DFT results

## Hf2ZrSnO8 (space group Pm)
DFT (PBEsol) results
remark: doubtful: the cell and its end members may not have kept one structure
formation energy referenced to the P21/m phases of HfZrO₄ and HfSnO₄: 5.392 meV per atom